Calculated properties

## bare ruthenium(0001), full inhibitor layer of butyltrihydroxysilane (bound by Si(nBu)(OH)3 → SiC4H11O3* + ½ H2), 5.1 molecules per nm² in a 1.57 nm² surface cell
r2SCAN+rVV10 results
remark: some protons have moved
fraction of the surface shadowed by the molecules' van der Waals spheres: 1
maximum gap diameter, d_max: 0.2 Å
⟨z_top⟩ of the adsorbed molecules relative to the surface: 8.7 Å

## the gas-phase reaction V(NMe2)4 → VH(NMe2)3 + MeN=CH2
transition-state theory on ωB97M-V//PBE0-D3(BJ) results
remark: not checked against measurements
log10 k∞ (s⁻¹) at 200 °C: -9.3
log10 k∞ (s⁻¹) at 300 °C: -5.3
log10 k∞ (s⁻¹) at 400 °C: -2.4